Relaxed structures from a DFT study of an ordered monolayer of the carboxylic acid C19H38O2 (R-COOH → RCOO* + ½ H2, R = octadecyl) on bare TiN(100)

They can include metastable forms, forms that only their symmetry keeps from distorting, and reference structures, such as a clean host or a free molecule. Many lattices were held, and may come from another functional. Learned potentials proposed many of the starting structures, and made any amorphous part.

A slab (38 C, 74 H, 28 N, 4 O and 28 Ti atoms), relaxed in rev-vdW-DF2 with the first 28 atoms held:
172
Lattice="-5.7992 7.4561 0 -5.7992 -3.3138 0 0 0 54" pbc="T T F"
Ti -6.214 -1.243 1
N -4.142 -0.829 1
Ti -2.071 -0.414 1
N 0 0 1
N -6.628 0.828 1
Ti -4.557 1.243 1
N -2.485 1.657 1
N -9.113 2.485 1
Ti -7.042 2.9 1
N -4.971 3.314 1
Ti -2.9 3.728 1
Ti -9.527 4.556 1
N -7.456 4.971 1
Ti -5.385 5.385 1
N -6.214 -1.243 3.112
Ti -4.142 -0.829 3.112
N -2.071 -0.414 3.112
Ti 0 0 3.112
Ti -6.628 0.828 3.112
N -4.557 1.243 3.112
Ti -2.485 1.657 3.112
Ti -9.113 2.485 3.112
N -7.042 2.9 3.112
Ti -4.971 3.314 3.112
N -2.9 3.728 3.112
N -9.527 4.557 3.112
Ti -7.456 4.971 3.112
N -5.385 5.385 3.112
Ti -6.195 -1.234 5.231
Ti -2.072 -0.409 5.233
Ti -4.574 1.233 5.231
N -9.109 2.488 5.242
Ti -7.02 2.889 5.218
Ti -2.906 3.722 5.235
Ti -9.549 4.568 5.223
N -7.46 4.969 5.242
Ti -5.385 5.388 5.225
N -4.138 -0.825 5.266
N -0.005 0.002 5.258
N -6.634 0.825 5.261
N -2.485 1.657 5.251
N -4.967 3.313 5.261
Ti -2.489 1.655 7.243
Ti -9.12 2.477 7.23
Ti -7.45 4.982 7.229
N -6.235 -1.227 7.318
N -4.539 1.231 7.328
N -7.068 2.92 7.298
N -9.501 4.539 7.321
Ti -4.141 -0.844 7.396
N -2.073 -0.415 7.377
Ti -6.622 0.839 7.376
Ti -4.97 3.31 7.382
N -2.906 3.725 7.378
Ti -11.586 4.141 7.377
N -5.384 5.388 7.374
O -5.664 -2.994 9.414
O -6.566 1.234 9.434
O -5.28 3.102 9.432
O -4.427 -1.096 9.461
C -5.245 -1.927 9.985
C -6.139 2.316 9.963
H -8.779 2.752 10.523
H -2.061 1.522 10.66
C -6.747 2.743 11.284
C -5.817 -1.621 11.354
H -1.442 0.061 11.426
H -8.329 1.264 11.355
C -8.226 2.362 11.402
H -6.601 3.832 11.381
H -5.775 -0.529 11.492
C -1.447 1.162 11.509
H -5.113 6.008 11.979
H -5.154 -2.066 12.121
H -4.096 1.122 12.091
H -6.169 2.279 12.105
C -8.872 2.902 12.677
H -8.854 4.01 12.661
C -2.116 1.588 12.814
H -2.22 2.691 12.832
H -4.507 4.615 12.882
C -4.508 5.723 12.863
C -3.492 0.947 13.003
H -3.374 -0.152 13.075
H -7.202 5.88 13.482
H -6.199 0.793 13.577
H -8.266 2.604 13.555
H -1.468 1.331 13.675
H -4.428 2.552 14.111
H -11.031 4.04 14.096
C -5.172 6.248 14.137
C -4.244 1.465 14.23
H -6.499 4.567 14.434
C -6.568 5.672 14.367
C -5.572 0.754 14.488
H -5.385 -0.323 14.669
H -3.464 -1.735 14.967
H -8.32 0.735 14.968
H -10.33 2.702 15.01
H -3.599 1.369 15.125
H -1.569 -0.146 15.536
H -6.523 2.422 15.484
C -7.259 6.21 15.62
C -6.36 1.339 15.66
C -7.71 0.66 15.889
C -8.631 5.584 15.867
H -8.516 4.487 15.985
H -7.553 -0.424 16.056
H -5.549 -1.843 16.429
H -4.667 4.003 16.36
H -6.611 6.039 16.502
H -5.752 1.275 16.583
H -8.639 2.332 16.902
H -3.688 -0.21 16.957
C -3.558 -1.303 17.086
C -8.495 1.245 17.063
C -4.92 -1.949 17.335
C -4.057 3.898 17.278
H -3.916 2.809 17.423
H -10.588 4.416 17.48
H -6.81 3.942 17.776
H -1.855 1.418 17.875
H -2.922 -1.426 17.985
H -7.893 1.158 17.988
H -4.961 5.562 18.326
H -5.79 -0.272 18.391
C -5.662 -1.363 18.537
C -4.827 4.471 18.468
C -6.192 3.821 18.687
C -1.228 1.311 18.782
H -6.061 2.728 18.818
H -1.101 0.22 18.929
H -8.938 3.877 19.221
H -3.97 1.399 19.333
H -5.036 -1.473 19.444
H -4.217 4.362 19.386
H -7.887 -0.321 19.837
H -7.072 5.481 19.761
C -6.944 4.388 19.892
C -1.966 1.901 19.983
C -8.311 3.745 20.124
C -3.336 1.271 20.232
H -8.185 2.651 20.245
H -3.219 0.177 20.362
H -11.046 3.811 20.683
H -6.065 1.368 20.802
H -6.322 4.267 20.8
H -7.139 -1.526 20.889
H -9.163 5.404 21.218
H -4.164 2.947 21.322
C -9.044 4.309 21.341
C -4.056 1.852 21.45
C -10.415 3.68 21.584
C -5.431 1.235 21.701
H -10.301 2.587 21.717
H -5.323 0.141 21.834
H -1.565 -0.39 22.162
H -8.416 4.175 22.243
H -8.175 1.321 22.283
H -3.423 1.713 22.348
H -5.453 -2.101 22.661
H -6.256 2.917 22.778
C -11.139 4.263 22.798
C -6.148 1.825 22.917
C -0.91 -0.513 23.04
C -7.52 1.198 23.162
H -6.615 5.86 23.23
H -7.433 0.116 23.357
H -10.504 4.136 23.694
H -5.512 1.693 23.812
H -1.421 -0.064 23.907
H -8.03 1.655 24.025

A slab (38 C, 74 H, 28 N, 4 O and 28 Ti atoms), relaxed in rev-vdW-DF2 with the first 28 atoms held:
172
Lattice="-5.7992 7.4561 0 -5.7992 -3.3138 0 0 0 54" pbc="T T F"
Ti -6.214 -1.243 1
N -4.142 -0.829 1
Ti -2.071 -0.414 1
N 0 0 1
N -6.628 0.828 1
Ti -4.557 1.243 1
N -2.485 1.657 1
N -9.113 2.485 1
Ti -7.042 2.9 1
N -4.971 3.314 1
Ti -2.9 3.728 1
Ti -9.527 4.556 1
N -7.456 4.971 1
Ti -5.385 5.385 1
N -6.214 -1.243 3.112
Ti -4.142 -0.829 3.112
N -2.071 -0.414 3.112
Ti 0 0 3.112
Ti -6.628 0.828 3.112
N -4.557 1.243 3.112
Ti -2.485 1.657 3.112
Ti -9.113 2.485 3.112
N -7.042 2.9 3.112
Ti -4.971 3.314 3.112
N -2.9 3.728 3.112
N -9.527 4.557 3.112
Ti -7.456 4.971 3.112
N -5.385 5.385 3.112
Ti -6.231 -1.232 5.226
N -4.142 -0.824 5.241
Ti -2.048 -0.391 5.217
Ti -4.556 1.259 5.231
N -9.11 2.48 5.249
Ti -7.025 2.88 5.221
Ti -2.897 3.712 5.245
Ti -9.552 4.549 5.228
N -7.464 4.967 5.24
Ti -5.385 5.375 5.225
N 0 0.001 5.255
N -6.626 0.828 5.271
N -2.488 1.658 5.263
N -4.967 3.314 5.26
Ti -4.142 -0.835 7.222
Ti -9.127 2.482 7.244
Ti -7.461 4.964 7.223
N -6.194 -1.223 7.32
N -2.085 -0.445 7.299
N -4.532 1.227 7.312
N -7.07 2.912 7.32
Ti -0.002 0 7.365
N -8.693 0.422 7.387
Ti -6.62 0.85 7.405
Ti -2.464 1.659 7.381
Ti -4.975 3.307 7.378
N -9.525 4.557 7.393
N -5.395 5.382 7.367
O -0.334 0.111 9.413
O -2.239 1.345 9.421
O -5.156 3.048 9.413
O -6.334 1.113 9.474
C -1.356 0.614 9.989
C -5.644 2.04 10.027
H -3.411 2.798 11.226
C -1.59 0.29 11.445
H -10.243 4.576 11.416
H -2.537 -0.286 11.476
C -5.353 1.932 11.513
H -6.048 6.056 11.618
H -5.112 0.871 11.712
H -1.808 1.239 11.957
C -4.217 2.85 11.978
H -4.559 3.901 11.976
H -6.295 2.126 12.063
C -6.278 6.991 12.16
C -10.791 4.479 12.371
H -5.247 -1.948 12.694
H -7.487 -0.152 12.737
H -7.947 4.482 12.784
H -6.667 6.694 13.15
H -9.708 2.776 13.15
C -3.646 2.476 13.35
H -3.476 1.383 13.382
C -9.908 3.829 13.434
C -8.119 -0.124 13.646
C -8.584 4.543 13.688
H -8.307 0.95 13.834
H -8.776 5.622 13.856
H -5.379 -0.137 14.099
H -4.377 2.684 14.154
H -5.845 4.564 14.293
H -10.476 3.78 14.384
H -1.39 1.503 14.628
H -7.664 2.888 14.735
C -7.334 -0.727 14.813
C -7.836 3.97 14.892
C -5.969 -0.072 15.033
H -6.107 1.011 15.222
C -6.503 4.652 15.18
H -6.669 5.737 15.328
H -3.198 -0.124 15.477
H -2.133 2.654 15.743
H -8.486 4.042 15.787
H -3.797 4.644 15.764
H -5.027 -1.772 15.992
C -5.168 -0.689 16.183
H -5.635 2.994 16.269
C -3.803 -0.032 16.4
C -5.783 4.084 16.401
H -3.944 1.056 16.557
C -4.434 4.748 16.664
H -4.582 5.837 16.803
H -1.049 -0.031 16.897
H -5.758 -0.622 17.117
H -7.512 1.384 17.189
H -6.432 4.19 17.293
H -8.667 5.756 17.424
C -3.022 -0.614 17.581
H -3.571 3.083 17.744
C -1.668 0.061 17.811
C -3.696 4.177 17.873
H -1.824 1.149 17.956
C -8.129 1.505 18.1
H -8.255 2.597 18.234
H -10.515 4.203 18.331
H -3.633 -0.527 18.501
H -5.386 1.41 18.611
H -4.32 4.3 18.78
H -6.543 5.868 18.871
C -0.897 -0.5 19.008
H -7.265 -0.164 19.172
C -11.142 4.318 19.236
C -7.379 0.93 19.301
H -5.494 -2.047 19.357
C -6.005 1.562 19.516
H -6.12 2.659 19.62
H -8.392 4.284 19.779
H -1.515 -0.397 19.921
H -3.264 1.465 20.046
H -7.993 1.062 20.214
H -10.252 2.68 20.338
C -10.388 3.773 20.451
H -5.148 -0.082 20.64
C -5.263 1.016 20.737
C -9.025 4.428 20.677
H -9.155 5.523 20.78
C -3.891 1.654 20.94
H -4.005 2.754 20.997
H -6.287 4.337 21.228
H -6.975 -1.728 21.437
H -11.01 3.907 21.356
H -5.881 1.175 21.642
H -8.191 2.786 21.815
C -8.294 3.886 21.907
H -3.056 0.056 22.142
C -6.912 4.5 22.128
C -3.155 1.159 22.186
H -7.009 5.599 22.231
C -1.77 1.788 22.347
H -7.676 -0.426 22.399
H -4.161 4.384 22.678
H -8.918 4.056 22.806
H -3.766 1.374 23.085
H -6.104 2.839 23.248
C -6.189 3.937 23.353
H -0.88 0.195 23.547
H -5.809 -1.568 23.645
C -1.011 1.29 23.577
C -4.801 4.542 23.563
H -4.863 5.63 23.731
H -6.81 4.108 24.252
H -4.288 4.097 24.43
H -1.556 1.532 24.505
